## CaMnGe2O7 (space group C2)
r2SCAN+U shifted to the HSE06 gap results
photon energy hν at the 1 per micron onset of direct absorption: 2.97 eV
calculated blueshift of the absorption onset from the bandgap: 0.27 eV
photon energy hν at the 10 per micron onset of direct absorption: 3.63 eV
589 nm absorption coefficient due to k-conserving transitions: 0.00 per μm
ideal PCE at 0.5 μm absorber thickness (direct transitions only): 4.7 %

## Y2ScNi (space group Pnma, No. 62)
r2SCAN results
EFG tensor eigenvalue V_zz for Ni: -5.42 ×10²¹ V/m²
Ni-site field-gradient asymmetry parameter: 0.75
Ni NQCC (absolute value): 21.2 MHz
highest NQR transition frequency for Ni: 11.6 MHz

## Ni5AuGa4 (space group P4/mmm, No. 123)
r2SCAN results
real permittivity ε′ at 633 nm: -5.4
imaginary part of the dielectric function at 633 nm: 11

## SrCu2Zn9 (space group I41/amd, No. 141)
r2SCAN results
interband contribution to ε_2 at 3 eV: 12
interband contribution to ε_2 at 5 eV: 4.1